Computed values

cubic CdSe(110) grown on cubic La2Hf2O7(110) by r2SCAN+rVV10 with HSE06 band edges -> Ev(film) - Ev(substrate) 1.45 eV, Ec(film) - Ec(substrate) -3.06 eV
rhombohedral Ge4As2Te7(0001) deposited on tetragonal CuInSe2(101) by r2SCAN+rVV10 -> work of interfacial separation 0.284 J m-2, shortest interatomic distance across the interface 2.57 Å, interfacial dipole energy -0.546 eV